Computed values

Crystal, Space group, Case, Functional, Remark, Result
hafnium tungsten ruthenium oxide HfW2RuO8, "Cmm2, no. 35", "(0 1 0)-oriented surface, 10.3 Å slab", PBEsol+DMFT, -, largest long-lived d-shell local moment in the paramagnetic state 0.125 μ_B; max. instantaneous d moment 1.277 μ_B
Rh-Co compound RhCo7, "P-6m2, no. 187", "iridium-on-cobalt substitution (site 1 of 3), site fraction 1/21", PBEsol+DMFT, -, largest long-lived d-shell local moment in the paramagnetic state 0.826 μ_B; max. instantaneous d moment 1.636 μ_B
Rh-Pt-Al compound RhPt4Al5, "P4/m, no. 83", "neutral aluminum vacancy (8-fold site), 30 atoms/cell", PBEsol+DMFT, -, largest long-lived d-shell local moment in the paramagnetic state 0.087 μ_B; max. instantaneous d moment 1.122 μ_B
niobium silicide Nb3Si2, "P4/mbm, no. 127", "iron-on-niobium substitution (4-fold site), with 16.7% iron", PBEsol+DMFT, -, largest long-lived d-shell local moment in the paramagnetic state 1.765 μ_B; max. instantaneous d moment 2.307 μ_B
ScCoGa3, Pm-3m, "neutral Ga vacancy (14-fold site), 30-atom cell", PBEsol+DMFT, -, largest long-lived d-shell local moment in the paramagnetic state 0.256 μ_B; max. instantaneous d moment 1.430 μ_B
trirutile-type NiTa2O6, -, "silver-on-nickel substitution, site fraction 1/4", PBEsol+DMFT, -, largest long-lived d-shell local moment in the paramagnetic state 1.862 μ_B; max. instantaneous d moment 1.902 μ_B
RhAl8, I4/mmm, "(100) surface, 4.2 Å film", PBEsol+DMFT, -, largest long-lived d-shell local moment in the paramagnetic state 0.085 μ_B; max. instantaneous d moment 1.150 μ_B; m*/m_band 1.023
yttrium zinc manganese oxide Y2ZnMnO6, "C2/m, no. 12", -, PBEsol+DMFT, -, largest long-lived d-shell local moment in the paramagnetic state 2.945 μ_B; max. instantaneous d moment 3.147 μ_B
Cs2VF4, I4/mmm, "(001) surface, 7.3 Å film", PBEsol+DMFT, not the ground state, largest long-lived d-shell local moment in the paramagnetic state 2.967 μ_B; max. instantaneous d moment 3.002 μ_B
FeAl, Pm-3m, "Pt substituting for Fe, 25% Pt", PBEsol+DMFT, doubtful: the result may owe much to the strain of another method's geometry, largest long-lived d-shell local moment in the paramagnetic state 0.695 μ_B; max. instantaneous d moment 1.789 μ_B
titanium manganese cobalt arsenide Ti2MnCo6As6, "R-3, no. 148", -, PBEsol+DMFT, -, largest long-lived d-shell local moment in the paramagnetic state 3.820 μ_B; max. instantaneous d moment 3.923 μ_B
manganese selenide MnSe, "P63mc, no. 186", "(10-10)-oriented surface, 3.6 Å slab", PBEsol+DMFT, not the ground state, largest long-lived d-shell local moment in the paramagnetic state 4.828 μ_B; max. instantaneous d moment 4.846 μ_B
Ru-Co-Ni compound RuCo2Ni2, "C2/m, no. 12", "(1 0 0)-oriented surface, 3.6 Å slab", PBEsol+DMFT, -, largest long-lived d-shell local moment in the paramagnetic state 1.013 μ_B; max. instantaneous d moment 1.688 μ_B; m*/m_band 2.508
C15 TaCo2, "Fd-3m, no. 227", "lanthanum-on-tantalum substitution, site fraction 1/8", PBEsol+DMFT, -, largest long-lived d-shell local moment in the paramagnetic state 0.309 μ_B; max. instantaneous d moment 1.508 μ_B
Ru-Pt-Ni-Al compound Ru2Pt2NiAl5, "P4/mmm, no. 123", "(1 1 0)-oriented surface, 4.3 Å slab", PBEsol+DMFT, -, largest long-lived d-shell local moment in the paramagnetic state 0.192 μ_B; max. instantaneous d moment 1.440 μ_B; m*/m_band 1.190
BaVS2O8, R-3, -, PBEsol+DMFT, -, largest long-lived d-shell local moment in the paramagnetic state 2.960 μ_B; max. instantaneous d moment 3.012 μ_B